Simulation summary

HfZr3Se7S (space group C2); GFN1-xTB (tight binding); longitudinal wave speed cL in a polycrystal 3.529 km/s; transverse elastic wave velocity in the polycrystal 1.981 km/s; θD from elastic constants 221.7 K
ordered Ta₀.₅Nb₀.₅Tc, (110) thin film, ~9 Å thick, outermost Ta replaced by Ti; DFT (PBE); mean NN distance 2.652 Å; out-of-plane distance between the outermost atoms 6.591 Å; minimum distance d_min from a substitution site to any atom in the rest of the slab 2.682 Å
CoPt (001) surface (space group Pmma, #51), 9.1 Å slab; DFT (PBEsol); net magnetic moment μ 1.21 Bohr magnetons per atom
ordered Cd₀.₇₅Zn₀.₂₅S₀.₇₅Se₀.₂₅ (space group R3m, #160), neutral cadmium on the zinc site (Cd_Zn), 32-atom supercell; DFT (r2SCAN); average outward breathing displacement of the defect's nearest neighbours 0.175 Å; max. displacement of host atoms 0.179 Å